Simulation summary

When Mg4Au3In (R-3m, No. 166) is calculated with r²SCAN, the energy of formation is -0.48 eV/atom. We ran SG4 on Ca2Zn4AlSn3 (C222, No. 21) and found that its energy of formation is -0.30 eV/atom. We ran HSE06 on Nb2W8Mo (C2/m, No. 12) (remark: doubtful: it includes the strain energy of another functional's geometry) and found that its energy of formation is -0.05 eV/atom. When K2In2AsP (P-1, No. 2) is calculated with PBEsol (remark: doubtful: it relaxed to a cell whose proportions differ from the given one's by over 8%), the energy of formation is -0.40 eV/atom. When SiO2 (silica) (P6322, No. 182) is calculated with r²SCAN-L, the energy of formation is -2.84 eV/atom. As measured, SiO2 (phase not stated) has a formation enthalpy of -911 kJ/mol, or -3.15 eV/atom (298 K, crystalline). When D023 MgAg3 (I4/mmm, No. 139) is calculated with PET-MAD-S 1.6 (machine-learned potential), the energy of formation is -0.13 eV/atom. We ran r²SCAN on Ta3Nb3Ga2N2 (Cm, No. 8) and found that its energy of formation is -0.77 eV/atom. We ran r²SCAN on Mn6Rh5Pd (Cmmm, No. 65) and found that its energy of formation is -0.45 eV/atom. When Al2B2P3As (P3m1) is calculated with PBEsol, the energy of formation is -0.14 eV/atom. We ran r²SCAN+rVV10 on TaMnRh6 (P4/mmm, No. 123) (remark: doubtful: it includes the strain energy of another functional's geometry) and found that its energy of formation is -0.43 eV/atom. When Pt3AuZn4 (P4/mmm) is calculated with r²SCAN, the energy of formation is -0.52 eV/atom. We ran HSE06 on BaMgH4 (Cmcm, No. 63) and found that its energy of formation is -0.46 eV/atom. When Ba3FeTa2O9 (P-3m1) is calculated with PBEsol, the energy of formation is -2.85 eV/atom. We ran r²SCAN on Pd3NiZn2 (Cmmm, No. 65) (remark: doubtful) and found that its energy of formation is -0.39 eV/atom. We ran r²SCAN+SOC on Mg3Y3Pd2Au (P-62m, No. 189) and found that its energy of formation is -0.72 eV/atom. We ran LDA on TiWCu (P4/nmm, No. 129) (remark: doubtful: it includes the strain energy of another functional's geometry) and found that its energy of formation is -0.12 eV/atom. We ran HSE06 on D019 MoRh3 (P63/mmc) (remark: doubtful: it includes the strain energy of another functional's geometry) and found that its energy of formation is -0.31 eV/atom. When Zr2In (P63/mmc) is calculated with vdW-DF3-opt1, the energy of formation is -0.31 eV/atom. We ran HSE06 on ordered Rb0.2Na0.8I (C2/m, No. 12) and found that its energy of formation is -1.50 eV/atom. We ran PBEsol on CaAl3Ge (P1, No. 1) and found that its energy of formation is -0.24 eV/atom. We ran LDA on BaCaCdAsBi (Cmc21, No. 36) (remark: doubtful: it includes the strain energy of another functional's geometry) and found that its energy of formation is -0.89 eV/atom. We ran BEEF-vdW on SrCuBiSe3 (P21/m) (remark: doubtful: it includes the strain energy of another functional's geometry) and found that its energy of formation is -0.87 eV/atom. When Ge2Si7C3 (Cm, No. 8) is calculated with PET-OMat-S (machine-learned potential), the energy of formation is 0.25 eV/atom. When In8Si3GeO4 (C2) is calculated with SevenNet-l3i5 (machine-learned potential), the energy of formation is -0.39 eV/atom. When TaCoCuAl (F-43m) is calculated with r²SCAN+rVV10, the energy of formation is -0.25 eV/atom. When ordered HfTe0.5Se2.5 (Pm, No. 6) is calculated with rVV10, the energy of formation is -0.90 eV/atom. We ran mBEEF on SnSe (tin selenide) (I4/mmm, No. 139) (remark: doubtful: it includes the strain energy of another functional's geometry) and found that its energy of formation is -0.31 eV/atom. Experimentally, SnSe (Pnma) has a formation enthalpy of -88.7 kJ/mol (298.15 K). When Hf2Nb2SeS3Te4 (P1) is calculated with LDA (remark: doubtful: it includes the strain energy of another functional's geometry), the energy of formation is -1.03 eV/atom. When MnFe4Pt4Ni (P4mm) is calculated with r²SCAN (remark: not the ground state), the energy of formation is -0.32 eV/atom. When La3In5 (Cmcm) is calculated with PET-OMat-S (machine-learned potential), the energy of formation is -0.56 eV/atom. We ran PET-OMat-S (machine-learned potential) on NbMo2 (I4/mmm, No. 139) and found that its energy of formation is -0.09 eV/atom. When HfTiNbN3 (P3m1, No. 156) is calculated with PBEsol, the energy of formation is -1.65 eV/atom.